Computed values

When a chlorine atom occupying a carbon lattice site in boron carbide (Cm) (2a site, CN = 4 (B), d_avg = 1.56 Å) is calculated with r2SCAN (remark: this charge state isn't settled), the local moment on the Cl atom (charge +2, in its PAW sphere) is 0.00 μB.